Simulation summary

Formula; Space group; Case; Theory; Volume per atom [Å³/atom]
Ca2Cd2AlAs; P-6; -1% biaxial strain in the (0001) plane; DFT-PBEsol; 22.8